First-principles data

r2SCAN+rVV10 run on cubic magnesium dioxide, (100) facet finished: surface energy = 1.21 J/m²
r2SCAN meta-GGA run on Ti4ON (I4_1md, no. 109), (100) facet finished: surface energy = 2.34 J/m²
r2SCAN meta-GGA run on Sr3GaO (Imma, no. 74), (121) facet finished: surface energy = 0.62 J/m²
r2SCAN+rVV10 run on Hf2Pt2SnGe (P-4m2, no. 115), (001) facet (remark: may be polar) finished: surface energy = 2.29 J/m²
r2SCAN meta-GGA run on Mg2ZnS3 (Cc), (010) surface finished: surface energy = 0.60 J/m²
r2SCAN meta-GGA run on Nb4FeOs3Sb4 (P-43m, no. 215), (111) facet, no spin (remark: may be polar) finished: surface energy = 1.94 J/m²
r2SCAN meta-GGA run on Hf3Mo2Si4 (P2_12_12_1, no. 19), (010) facet finished: surface energy = 1.90 J/m²
r2SCAN meta-GGA run on BaPbScTaO6 (R3m), (02-21) surface finished: surface energy = 1.16 J/m²